First-principles data

Crystal; Space group; Theory; Remark; Formation energy referenced to the Cmmm phases of W2MoO9 and W2MoS9 [meV atom⁻¹]
orthorhombic MoW2S3O6; Cmmm, No. 65; PBEsol; doubtful: the cell and its end members may not have kept one structure; 225.1